## beta-HfNBr, free-standing 2D crystal, 3 monolayers
LDA results
IP: 6.34 eV